DFT results

compound; system; method; remark; mean optical dielectric constant
polar orthorhombic (Pca21) Hf0.5Zr0.5O2 with Sr on 6.25% of the cation sites and Nb on 12.5% of the cation sites; stress-free, one quasi-random Hf13Zr13Nb4Sr2O64 cell; HSE06; not checked against measurements; 4.63